{"compound": "ZrCu2O3", "space_group": "P21/m, #11", "method": "r2SCAN+D3(BJ)", "calculated Eg (direct) [eV]": 1.547}
{"compound": "PbRb2Te2", "space_group": "Ibam, #72", "system": "(001) biaxial strain, ε = +0.75%", "method": "AM05", "calculated Eg (direct) [eV]": 1.591}